Computed values

r2SCAN with the gap of HSE06, with independent particles gives Li₅TaO₅ (C2/m) a film's extinction coefficient k at 365 nm of 0.00 and a film's refractive index n at 365 nm of 1.92.

r2SCAN's bands fitted to HSE06's (with spin-orbit coupling) predicts that AsSe₂ (P2₁) (temperature: 600, bands: hse06, carriers: electrons, doping: 19) has a band gap of the bands used, in HSE06 with spin-orbit coupling of 1.34 eV.

G₀W₀@r2SCAN gives Ca₈N₅ (C2/m) (start: r²SCAN) a lifetime of electrons at 2 eV by G0W0 of 3.0 fs, an inelastic mean free path of electrons at 2 eV by G0W0 of 0.5 nm, a lifetime of holes at 2 eV by G0W0 of 1.6 fs, an inelastic mean free path of holes at 2 eV by G0W0 of 0.261 nm and an inelastic mean free path of electrons at 5 eV by G0W0 of 0.3 nm.

r2SCAN+rVV10 gives InSnS₃ (R3̄) a lattice thermal conductivity along a at 300 K by the Boltzmann equation in r2SCAN of 4.91 W/(m K), a lattice thermal conductivity along b at 300 K by the Boltzmann equation in r2SCAN of 4.91 W/(m K), a lattice thermal conductivity along c at 300 K by the Boltzmann equation in r2SCAN of 0.80 W/(m K), a free path beyond which half of the heat is carried at 300 K by the Boltzmann equation in r2SCAN of 44.4 nm, a mean lattice thermal conductivity with one isotope of each element at 300 K by the Boltzmann equation in r2SCAN of 3.58 W/(m K) and a share of the heat-carrying phonons' scattering that is by four-phonon collisions at 300 K by the Boltzmann equation in r2SCAN of 8.7 %.

r2SCAN+rVV10 predicts that Li2SrSiS4 (I-42m) has a bulk modulus of 49 GPa.

DD-RSH-CAM with spin-orbit coupling predicts that BaZnOSe (Cmcm) has a calculated band gap of 3.60 eV.

r²SCAN gives SrCaZn (P4/nmm) a phonon-limited resistivity at 300 K along the best direction in r2SCAN, with any correction for spin-orbit coupling of 25.13 μΩ cm.

r2SCAN+rVV10 predicts that the (0001) surface plane of Ag₂MoCl₆ (R3̄) has a surface energy of 0.19 J/m².